DFT results

gas-phase dissociative electron attachment e⁻ + dmbd → CH3C(CH2)C(CH)CH3⁻ + H, parent molecule: 2,3-dimethyl-1,3-butadiene / PBE0-D3(BJ)//ωB97X-D3(BJ) (remark: not checked against measurements) / thermochemical threshold at 0 K 3.70 eV